First-principles data

* AlN, C_{i}, N_defect = 1e20 cm^-3, charge state -2, free-carrier scattering omitted: HSE06 (partly with r2SCAN force constants) + T-matrix and Boltzmann transport (remark: the same calculation in r2SCAN missed its lab check on dopants that give free carriers; the defect's scattering is probably a little low; from a small supercell, whose images affect the defect strongly) average rate of phonon scattering by defects at 2 THz from bond-stiffness changes alone 1.5 ns⁻¹, average rate of phonon scattering by defects at 3 THz from bond-stiffness changes alone 8.7 ns⁻¹, average rate of phonon scattering by defects at 4 THz from bond-stiffness changes alone 32 ns⁻¹, average rate of phonon scattering by defects at 6 THz from bond-stiffness changes alone 180 ns⁻¹, average rate of phonon scattering by defects at 8 THz from bond-stiffness changes alone 140 ns⁻¹, average rate of phonon scattering by defects at 12 THz from bond-stiffness changes alone 130 ns⁻¹
* corundum (Al2O3), (H_{i}–Mg_{Al}) defect complex, charge -1, spin 1/2, about C3 symmetry, nucleus: Al with 6 O at 1.86 to 1.98 Å, 2.77 Å from the atom with the most spin, mean of 3 alike: DFT-HSE06 (remark: this charge is never the stable one; the isotropic part lacks core polarization) isotropic hyperfine parameter a for ²⁷Al -2.68 MHz, ²⁷Al anisotropic hyperfine constant b (A∥ = a + 2b) 0.71 MHz
* wurtzite AlN co-doped with B (8.33% of cation sites) and Lu (8.33% of cation sites), single-domain, fully relaxed Al40B4Lu4N48 supercell, one special quasi-random structure: r2SCAN+rVV10 (remark: this method missed its lab check) 33 component of the piezoelectric strain tensor d 6.6 pm/V, 31 component of the piezoelectric strain tensor d -2.6 pm/V, 15 component of the piezoelectric strain tensor d -2.6 pm/V, effective piezoelectric coefficient d33,f of a clamped film along c 4.68 pm/V
* gas-phase dissociative electron attachment e⁻ + SbCl2(OEt) → SbCl2 + OEt⁻: B2GP-PLYP-D3(BJ)//ωB97X-D3(BJ) (remark: not checked against measurements) thermochemical threshold Eth(0 K) 1.56 eV